Computed values

With DFT-r2SCAN, we obtain for Cr5 Se8 in C2/m, No. 12 a nearest neighbours (Cr–Se) of 2.46 Å.

Calculations on AgAuSn4 in I-4m2 with DFT-r2SCAN yield a nearest neighbours (Au–Sn) of 2.79 Å and a nearest neighbours (Ag–Sn) of 2.81 Å.

Calculations on Pd1 S4 Sn1 in P2/m, No. 10 with r2SCAN+rVV10 yield a nearest neighbours (Pd–S) of 2.41 Å and a nearest neighbours (Sn–S) of 2.55 Å.

Calculations on Cl5 Na2 Y1 in Cmcm, No. 63 with r2SCAN+rVV10 yield a nearest neighbours (Y–Cl) of 2.56 Å and a nearest neighbours (Na–Cl) of 2.72 Å.

Calculations on Mg2 Pt2 Y1 in I4/mmm, No. 139 with DFT-r2SCAN yield a nearest neighbours (Mg–Pt) of 2.67 Å, a nearest neighbours (Pt–Pt) of 2.67 Å and a nearest neighbours (Y–Pt) of 3.12 Å.

Calculations on Ag1 Ir3 Sb4 Sr2 in P-4m2, No. 115 with DFT-r2SCAN yield a nearest neighbours (Ir–Sb) of 2.61 Å, a nearest neighbours (Ag–Sb) of 2.74 Å and a nearest neighbours (Sr–Sb) of 3.51 Å.

Calculations on Cu1 Ga5 Y1 in P4/mmm, No. 123 with DFT-r2SCAN yield a nearest neighbours (Cu–Ga) of 2.53 Å, a nearest neighbours (Ga–Ga) of 2.64 Å and a nearest neighbours (Y–Ga) of 2.98 Å.

With DFT-r2SCAN, we obtain for F6 Ir1 Sr1 in Fm-3m, No. 225 a nearest neighbours (Ir–F) of 1.94 Å and a nearest neighbours (Sr–F) of 2.40 Å.

With DFT-r2SCAN, we obtain for Sr3Mg7In4 in C2/m a nearest neighbours (Mg–In) of 2.93 Å and a nearest neighbours (Sr–In) of 3.44 Å.

With r2SCAN+U, we obtain for Mo1 Na3 O6 Sc2 in C2/m, No. 12 a nearest neighbours (Sc–O) of 2.13 Å, a nearest neighbours (Mo–O) of 2.16 Å and a nearest neighbours (Na–O) of 2.39 Å.

Calculations on C16H12BF4FeNO2 in P-1, No. 2 with r2SCAN+rVV10 yield a nearest neighbours (H–C) of 1.08 Å, a nearest neighbours (C–O) of 1.15 Å, a nearest neighbours (N–C) of 1.34 Å, a nearest neighbours (C–C) of 1.37 Å, a nearest neighbours (B–F) of 1.40 Å and a nearest neighbours (Fe–C) of 1.74 Å.

Calculations on C15H18N2O4S in P-1, No. 2 with r2SCAN+rVV10 yield a nearest neighbours (H–N) of 1.02 Å, a nearest neighbours (C–H) of 1.08 Å, a nearest neighbours (C–O) of 1.23 Å, a nearest neighbours (C–N) of 1.37 Å, a nearest neighbours (C–C) of 1.38 Å and a nearest neighbours (O–S) of 1.44 Å.